{"formula": "antipolar o-Hf0.5Zr0.5O2 (100) film (Pbca, freestanding, 6 cation layers thick)", "case": "indexed on a 10.0 × 5.2 × 5.1 Å cell, Hf and Zr in alternate planes, with 4 H2O taken up on each face per 27 Å² cell", "xc": "HSE06 on r2SCAN+rVV10 geometries", "remark": "not checked against measurements", "ΔE vs. bulk m-phase (P21/c) and free H2O at 0 K [meV per cation]": -122.8, "bulk energy of the parent phase with respect to monoclinic P21/c bulk [meV per cation]": 55.4}